{"formula": "delta-SnAu", "sg": "P6_3/mmc", "case": "structure optimized with r2SCAN", "xc": "HSE06 + Boltzmann transport with a constant mean free path", "remark": "not checked against measurements", "transverse orbital magnetoresistance Δρ/ρ (averaged over three axes, with field times mean free path at 100 T nm) [%]": 0.79, "transverse orbital magnetoresistance Δρ/ρ (averaged over three axes, with field times mean free path at 1000 T nm) [%]": 29, "longitudinal orbital magnetoresistance Δρ/ρ (averaged over three axes, with field times mean free path at 100 T nm) [%]": 0.40, "longitudinal orbital magnetoresistance Δρ/ρ (averaged over three axes, with field times mean free path at 1000 T nm) [%]": 13}
{"formula": "dhcp La", "sg": "P6_3/mmc", "case": "structure optimized with r2SCAN", "xc": "LAK + Boltzmann transport with a constant mean free path", "remark": "not checked against measurements; the structure isn't fully relaxed; the lattice has imaginary phonons at 295 K in one or more functionals", "transverse orbital magnetoresistance Δρ/ρ (averaged over three axes, with field times mean free path at 100 T nm) [%]": 3.9, "transverse orbital magnetoresistance Δρ/ρ (averaged over three axes, with field times mean free path at 1000 T nm) [%]": 59, "longitudinal orbital magnetoresistance Δρ/ρ (averaged over three axes, with field times mean free path at 100 T nm) [%]": 2.2, "longitudinal orbital magnetoresistance Δρ/ρ (averaged over three axes, with field times mean free path at 1000 T nm) [%]": 30}
{"formula": "anti-Th3P4-type La4Sb3", "case": "structure optimized with r2SCAN", "xc": "PBEsol + Boltzmann transport with a constant mean free path", "remark": "not checked against measurements; without dispersion, so weakly bound layers or chains may lie too far apart", "transverse orbital magnetoresistance Δρ/ρ (averaged over three axes, with field times mean free path at 100 T nm) [%]": 2.5, "transverse orbital magnetoresistance Δρ/ρ (averaged over three axes, with field times mean free path at 1000 T nm) [%]": 63, "longitudinal orbital magnetoresistance Δρ/ρ (averaged over three axes, with field times mean free path at 100 T nm) [%]": 1.4, "longitudinal orbital magnetoresistance Δρ/ρ (averaged over three axes, with field times mean free path at 1000 T nm) [%]": 13}
{"formula": "hexagonal OsScGe", "sg": "P-62m", "case": "structure optimized with r2SCAN", "xc": "HSE06 + Boltzmann transport with a constant mean free path", "remark": "not checked against measurements", "transverse orbital magnetoresistance Δρ/ρ (averaged over three axes, with field times mean free path at 100 T nm) [%]": 0.58, "transverse orbital magnetoresistance Δρ/ρ (averaged over three axes, with field times mean free path at 1000 T nm) [%]": 37, "longitudinal orbital magnetoresistance Δρ/ρ (averaged over three axes, with field times mean free path at 100 T nm) [%]": 0.39, "longitudinal orbital magnetoresistance Δρ/ρ (averaged over three axes, with field times mean free path at 1000 T nm) [%]": 21}